DFT results

Formula, Symmetry, Theory, Distance to the next valence band [eV]
Na3POSe3, Cmc21, r2SCAN meta-GGA, 0.00
BeBaP2O7, P-1, r2SCAN meta-GGA, 0.20